Computed values

r²SCAN predicts that Am2Ru2O7 (No. 227) has a calculated E_g of 0.00 eV.

HSE06 predicts that Ca2LaSbO6 (Pc) has a calculated E_g of 5.74 eV.

r2SCAN+rVV10 predicts that Cs2LaPuS4 (P2/m) has a calculated E_g of 0.75 eV.

r2SCAN+rVV10 predicts that ScIrCl6 (No. 5) has a calculated E_g of 2.40 eV.

HSE06 predicts that Ba3AsN (No. 62) has a calculated E_g of 1.07 eV.

r²SCAN gives Ca5ScAu6 (No. 65) a calculated E_g of 0.00 eV.

HSE06 gives Cs3(HPO4)(H2PO4) (No. 8) a calculated E_g of 6.55 eV.

HSE06 gives CsKPH (No. 156) a calculated E_g of 1.99 eV.